DFT results

| Crystal | System | Theory | Remark | Shortest F–W_surf bond distance [Å] | Longest F–W(surf) bond length [Å] | Height above the topmost non-hydrogen atom of the adsorbate-free surface [Å] |
|---|---|---|---|---|---|---|
| bare W(110) slab | F atom (bonded to 3 W of the surface; one of 2 alike) of reacted SF4 (split into S (on W) and 4 × F (on W)), coverage 0.88 per nm² | r²SCAN+rVV10 | other products may be lower | 2.11 | 2.50 | 1.5 |